DFT results

| formula | symmetry | case | functional | shortest N-P interatomic distance [Å] | shortest N-Mo interatomic distance [Å] | N–vacancy distance (vacancy on the nearest ideal P site) [Å] |
|---|---|---|---|---|---|---|
| MoP | P6̄m2 | N interstitial defect (Nᵢ), most favorable site, N coordination: 1 P + 3 Mo, host P off-lattice | r2SCAN | 1.61 | 2.04 | 0.87 |